When KAuTe$_2$ [P4/mbm] is calculated with r2SCAN+rVV10, the ΔE$_f$ is -0.6 eV atom⁻¹.

When ScCrTcRu [F-43m] is calculated with r2SCAN, the volume is 14 Å³ per atom.

When Al$_7$C$_3$N$_3$ [P6$_3$mc] is calculated with r2SCAN, the ΔE$_f$ is -0.8 eV atom⁻¹.

When Hg3TeI4 [P1] is calculated with r2SCAN, the volume is 41 Å³ per atom.

When CsFeF$_3$ [Imm2] is calculated with PBE, the ΔE$_f$ is -2.3 eV atom⁻¹.

We ran r2SCAN on tetragonal CsCrO2 [I-4] and found that its volume is 18 Å³ per atom.

When LiMg$_{24}$Zr$_4$ [I-43m] is calculated with r2SCAN, the net magnetization is 0.0 Bohr magnetons per atom.

We ran r2SCAN+D4 on Pt$_5$C$_2$O$_2$Cl$_{10}$ [P1] and found that its energy above the lowest-energy combination of other phases is 97 meV per atom.

We ran r2SCAN on ThIrGa [P-62m] and found that its net magnetization is 0.0 Bohr magnetons per atom.

When LiSr2IrO6 [I4/m] is calculated with r2SCAN, the maximum magnetic moment on an individual atom is 0.76 Bohr magnetons, the net magnetization is 0.19 T, the absolute value of the spin polarization at E$_F$ is 98 % and the FM stabilisation energy against the most favourable competing order is 3 meV per magnetic atom.

When CsCl-type CaPd [Pm-3m] is calculated with PBE, the net magnetization is 0.0 Bohr magnetons per atom.

We ran r2SCAN+U on BaFe$_2$Si$_2$O$_8$ [P31m] and found that its theoretical density is 3.57 g/cm³ and its energy above the lowest-energy combination of other phases is 94 meV per atom.

We ran PBE on La$_5$IrPb$_3$ [P6$_3$/mcm] and found that its volume is 33 Å³ per atom.

We ran r2SCAN on ZrCuSiAs-type SrFeAsF and found that its bulk modulus K is 66 GPa.

We ran r2SCAN+U on triclinic CoAlF6 [P-1] and found that its volume is 11 Å³ per atom.

We ran r2SCAN on NaCa$_2$HSiO$_4$ [P2$_1$] and found that its theoretical density is 2.55 g/cm³ and its cohesive energy per atom is 5.21 eV atom⁻¹.